[r2SCAN+rVV10] C8H5FeNO2S (space group No. 2): energy of formation = -0.13 eV per atom